Computed values

crystal, symmetry, case, theory, remark, result
InGaO2, R-3m, "(11-20) surface plane, film 9.0 angstroms in thickness", hybrid DFT (HSE06), -, ionization energy 4.3 eV
MgTiZn6, P4/mmm, "neutral magnesium vacancy defect (VMg), supercell of 32 atoms", hybrid DFT (HSE06), -, density of states within about 0.4 eV of the Fermi level 0.477 states/eV per atom
Ra2MgF6, I4/mmm, -, hybrid DFT (HSE06), -, volume 16 Å³ per atom
Au8AgZn6, R-3, -, DFT (r2SCAN), -, volume 17 Å³ per atom
Ca8As5S, I-4, "substitutional aluminum on the arsenic site (AlAs) (site 2 of 2), 1-in-10 replacement", SOGGA11, -, density of states within about 0.4 eV of the Fermi level 0.077 states/eV per atom
Ta6Nb2CN3, P2/m, "neutral tantalum vacancy defect (VTa) (site 2 of 3), supercell of 24 atoms", DFT (r2SCAN), -, mean outward shift of the defect site's first shell of neighbours 0.037 Å; largest shift of a host atom 0.084 Å
LuAgSn, -, "slab cut parallel to the (10-10) plane, t ≈ 8 Å, outermost Ag atoms replaced with Au", DFT (PBEsol), -, work function 4.7 eV
InAlSbAs, P3m1, "(11-20) surface plane, film 17.3 angstroms in thickness", N12, doubtful: it includes the strain energy of another functional's geometry, surface energy 0.4 J/m²